GaAl2BO6 [Pnma, #62] by DFT-r2SCAN => incompressibility 227 GPa
Tl4Al3Si3O12F [P-43n] by DFT-r2SCAN => modulus of rigidity (G) 26 GPa, Young's modulus (Y) 70 GPa
YCuO2 [P2/c] by Boltzmann equation in r2SCAN+U => relative contribution of phonon coherences to the lattice thermal conductivity at 300 K (BTE, r2SCAN+U) 2.23 %, r2SCAN+U Boltzmann-transport phonon thermal conductivity anisotropy factor (highest/lowest direction) at T = 300 K 2.05, lattice thermal conductivity along the least conductive direction at 300 K (BTE, r2SCAN+U) 6.78 W m⁻¹ K⁻¹, mean phonon Γ/ω at 300 K (r2SCAN+U BTE) 1.78 %, κl,avg at T = 300 K from r²SCAN+U 10.0 W m⁻¹ K⁻¹
ZnSi36C36 [P-3m1, #164], (0001) surface plane by DFT-r2SCAN => work function Φ 3.96 eV